DFT results

crystal, symmetry, system, functional, remark, result
tetragonal InAu7Ge2, I4/mmm, "(100) surface, 8.7 Å thick film", DFT-HSE06, -, density of states within about 0.2 eV of the Fermi level 0.246 states/eV per atom
orthorhombic ordered Cd0.5Hg0.25Zn0.25Te, Amm2, "substitutional vanadium on the Zn site, 1 in every 4 substituted", DFT-r2SCAN, -, substitution energy 0.68 eV
tetragonal La2Rh3ZnP4, P-4m2, "substitutional In on the Zn site, 1 in every 4 substituted", r2SCAN+SOC, doubtful, substitution energy 0.73 eV
orthorhombic SrNiAs2, Cmcm, -, MACE-MPA-0 (machine-learned potential), -, volume 20.3 Å³/atom